DFT results

At the HSE06+rVV10 on r²SCAN+rVV10 geometries level, Ir adatom on free-standing 1H-phase MoS2 monolayer with three missing S columns about a single ring (remark: not checked against measurements; may not be converged; leaving the opening costs more) shows an energy barrier for passing through the monolayer from the landing site of 0.54 eV and a permeation barrier across the sheet, referenced to the lowest-energy site of 0.62 eV. At the r²SCAN+rVV10 level, one Y atom on free-standing monolayer 1H-WS2 with two neighbouring S vacancies in the upper face (remark: not checked against measurements) shows an Ea for penetration of the sheet from above, from the landing site of 5.94 eV and a through-layer migration barrier for an atom landing on the lower face, relative to its landing site of 3.45 eV.